Simulation summary

Task: estimate the r2SCAN meta-GGA result for NiIr5 (Amm2).
Answer: C11 595 GPa, C12 226 GPa, C13 237 GPa, C22 603 GPa, C23 204 GPa and C33 554 GPa

Q: What does r2SCAN meta-GGA give for SrCa₂Ni₉ (#166)?
A: The magnetic moment per atom is 0.26 μB per atom.

Task: estimate the r2SCAN meta-GGA result for La₂NHTe (#119).
Answer: electron occupation of the 5d subshell per lanthanum atom 1.7, mean energy of the filled lanthanum 5d states measured from the valence band edge -2.27 eV, electron occupation of the 4f subshell per lanthanum atom 0.2, mean energy of the filled lanthanum 4f states measured from the valence band edge -1.20 eV, electron occupation of the 2p subshell per nitrogen atom 3.9 and mean energy of the filled nitrogen 2p states measured from the valence band edge -1.16 eV

Task: estimate the r2SCAN meta-GGA result for ZrNiSb (#187).
Answer: unscreened plasma energy of the conduction electrons 3.92 eV, lowest principal unscreened plasma frequency 3.70 eV, lowest volume plasmon energy Ep 17.11 eV, fraction of incident sunlight absorbed by an opaque specimen 51 %, VLT (10 nm film) 25 % and bandwidth of hyperbolic dispersion 0.00 eV